Simulation summary

[r²SCAN] Ba2LuHfHO5 [No. 26]: volume = 15.2 Å³ per atom
[r2SCAN+rVV10] KSc3SnS6 [P21/m]: volume = 22.8 Å³ per atom
[r²SCAN] Sc12Co2IrSnSi2 [No. 71]: volume = 20.2 Å³ per atom
[r²SCAN] Sc4GaS5 [No. 166]: volume = 18.9 Å³ per atom
[r²SCAN] NaBa3NbO6 [No. 167]: volume = 16.6 Å³ per atom
[r²SCAN] V2W7N10 [Pmm2]: volume = 10.8 Å³ per atom
[r2SCAN+rVV10] BaMgSb [No. 139]: volume = 32.5 Å³ per atom
[r²SCAN] Sr9Pb3Ir8O36 [R3]: volume = 13.4 Å³ per atom
[r²SCAN] Zr12TlInC6Te4 [No. 174]: volume = 18.3 Å³ per atom
[r²SCAN] RuOF2 [No. 9]: volume = 11.9 Å³ per atom
[HSE] Ac4O3(O2)3 [No. 161], without spin polarization: volume = 17.4 Å³ per atom
[GGA-PBEsol] In27As26I [No. 216]: volume = 28.9 Å³ per atom